Mo0.5W0.5S2 on WTe2 | r²SCAN+rVV10 with HSE06 band edges (remark: this method failed a lab check: barrier for holes) | E<sub>v</sub>(WTe<sub>2</sub>) - E<sub>v</sub>(Mo<sub>0.5</sub>W<sub>0.5</sub>S<sub>2</sub>): 1.277 eV
WSeTe on PtTe2 | r²SCAN+rVV10 with HSE06 band edges (remark: this method failed a lab check: barrier for holes) | E<sub>v</sub>(PtTe<sub>2</sub>) - E<sub>v</sub>(WSeTe): 0.202 eV
MoSTe on WSeS | r²SCAN+rVV10 with HSE06 band edges (remark: this method failed a lab check: barrier for holes) | E<sub>v</sub>(WSeS) - E<sub>v</sub>(MoSTe): -1.084 eV
vertical PtSTe/In2Se3-oct heterostructure of monolayers | r²SCAN+rVV10 with HSE06 band edges (remark: unreliable, as it has next to no gap; this method failed a lab check: barrier for holes) | E<sub>v</sub>(In<sub>2</sub>Se<sub>3</sub>-oct) - E<sub>v</sub>(PtSTe): -1.600 eV
HfSeS on WS2 | r²SCAN+rVV10 with HSE06 band edges (remark: this method failed a lab check: barrier for holes) | E<sub>v</sub>(WS<sub>2</sub>) - E<sub>v</sub>(HfSeS): 0.282 eV
vertical Mo<sub>0.75</sub>W<sub>0.25</sub>Te<sub>2</sub>/MoS<sub>2</sub> heterostructure of monolayers | r²SCAN+rVV10 with HSE06 band edges (remark: this method failed a lab check: barrier for holes) | E<sub>v</sub>(MoS<sub>2</sub>) - E<sub>v</sub>(Mo<sub>0.75</sub>W<sub>0.25</sub>Te<sub>2</sub>): -1.183 eV
HfSeS on Mo0.25W0.75Se2 | r²SCAN+rVV10 with HSE06 band edges (remark: this method failed a lab check: barrier for holes) | E<sub>v</sub>(Mo<sub>0.25</sub>W<sub>0.75</sub>Se<sub>2</sub>) - E<sub>v</sub>(HfSeS): 0.765 eV
vertical HfS<sub>2</sub>/PbFI heterostructure of monolayers | r²SCAN+rVV10 with HSE06 band edges (remark: this method failed a lab check: barrier for holes) | E<sub>v</sub>(PbFI) - E<sub>v</sub>(HfS<sub>2</sub>): -0.046 eV
SnSe2 on HfS2 | r²SCAN+rVV10 with HSE06 band edges (remark: this method failed a lab check: barrier for holes) | E<sub>v</sub>(HfS<sub>2</sub>) - E<sub>v</sub>(SnSe<sub>2</sub>): -0.358 eV
SnS on WSi2N4 | r²SCAN+rVV10 with HSE06 band edges (remark: this method failed a lab check: barrier for holes) | E<sub>v</sub>(WSi<sub>2</sub>N<sub>4</sub>) - E<sub>v</sub>(SnS): -0.702 eV
vertical MoTeSe/GeSe heterostructure of monolayers | r²SCAN+rVV10 with HSE06 band edges (remark: this method failed a lab check: barrier for holes) | E<sub>v</sub>(GeSe) - E<sub>v</sub>(MoTeSe): 0.728 eV
vertical WTeSe/PdS<sub>2</sub> heterostructure of monolayers | r²SCAN+rVV10 with HSE06 band edges (remark: this method failed a lab check: barrier for holes) | E<sub>v</sub>(PdS<sub>2</sub>) - E<sub>v</sub>(WTeSe): -0.788 eV